Calculated properties

a mean-field microkinetic model on RPBE//rev-vdW-DF2 (worse than guessing on published processes) gives thermal ALD of RhAl on Al/Rh-terminated RhAl(110) from [RhCl(CO)2]2, then Al(C2H5)3 (doses: 10 Pa for 2 s then 100 Pa for 10 s, with 5 s purges) (remark: this model missed its lab check; growth from the precursor alone may be false; the model has no sink for the precursor's carbon, so any that stays limits growth; unlimited, CVD-like growth from an endless supply of gas, off the film's composition, with solid C favoured) a net Rh growth per cycle (400 °C) of 2.9 atoms/nm².
a mean-field microkinetic model on optB88-vdW//rev-vdW-DF2 (worse than guessing on published processes) predicts that thermal ALD of Rh on Rh(100) from Rh(C2H4)2Cp, then O2 (doses: 10 Pa for 2 s then 100 Pa for 10 s, with 5 s purges) (remark: this model missed its lab check; the precursor already loosens a ligand as it lands; the model has no sink for the precursor's carbon, so any that stays limits growth; saturation is unsure, as dense layers rebuild the surface; self-limited growth) has a net Rh growth per cycle (200 °C) of 2.0 atoms/nm², a net Rh growth per cycle (300 °C) of 2.0 atoms/nm² and a net Rh growth per cycle (400 °C) of 2.4 atoms/nm².